- ordered Ta0.5Nb0.5Sb2 (space group P2/c), 2/2 superlattice: PET-OMAD-S (machine-learned potential) bulk modulus B_0 105 GPa
- SnHfO4 (space group Cmmm): SevenNet-l3i5 (machine-learned potential) E_form -2.59 eV per atom
- MoTe2, 2D sheet, 180°-twisted bilayer, Te-on-Mo stacking: rev-vdW-DF2 bilayer E_bind per unit area 0.359 J/m2
- SiTe2, 2D sheet, bilayer, parallel stacking, Te above subsurface Te: LDA work function Φ 4.90 eV
- ordered BeBr1.5Cl0.5 (space group Cm): r2SCAN+D3(BJ) a 11.64 Å, unit cell dimension b 5.441 Å, lattice constant c 5.439 Å, crystal density 3.193 g cm⁻³, average nearest-neighbour interatomic distance 2.107 Å, conventional unit cell angle β 117.7 degrees
- ordered Hg0.5Zn0.5Se (space group R3m): PBE0 calculated electronic band gap 1.02 eV
- LiAlPI (space group P63mc): PBEsol E_form -0.17 eV per atom
- CaF2-type NiSi2: PBEsol electronic density of states near the Fermi level (within about 0.4 eV) 0.292 states/eV per atom